DFT results

We ran rev-vdW-DF2 on the N2H4* + O* → NH2NH* + OH* step on the (10-11) surface of Ru (remark: this method missed its lab check; the barrier may be too low, as DFT didn't follow the whole path) and found that its activation barrier with respect to the separately adsorbed reactants is 0.57 eV.
When the reaction HCOOH* + Cl* → HCOO* + HCl* on Mo(110) precovered with 8.0 Cl per nm² (1.12 nm² cell) is calculated with optB88-vdW//rev-vdW-DF2 (remark: the same calculation in rev-vdW-DF2 missed its lab check on clean surfaces' barriers; the layer rearranges into a higher form than its reference, and a lower one may exist; the barrier may be far too high, as the path may not begin at the reactant's lowest pose), the activation barrier with respect to the separately adsorbed reactants is 1.16 eV.
When the conversion of surface-bound Me-amd and N2H4 into surface-bound HMe-amd and NH2NH on rhodium (111) (HMe-amd: N,N'-dimethylacetamidine, Me-amd: N,N'-dimethylacetamidinate) is calculated with optB88-vdW//rev-vdW-DF2 (remark: the same calculation in rev-vdW-DF2 missed its lab check), the activation barrier with respect to the separately adsorbed reactants is 0.55 eV.
We ran RPBE//rev-vdW-DF2 on the Ir(CH2CHCHCH2)* + O* → Ir(CH2CHCCH2)* + OH* step on the (211) surface of Ir and found that its activation barrier with respect to the separately adsorbed reactants is 1.85 eV.